Computed values

K2BiNbO6 [Fm-3m] by HSE06 → calculated band gap 2.12 eV
Mg2Pb [Fm-3m] by r2SCAN → calculated band gap 0.26 eV
Zn3Zr2TiN6 [P31m] by r2SCAN → calculated band gap 2.05 eV
Ag2Be7Te8 [P-4m2] by HSE06 → calculated band gap 1.77 eV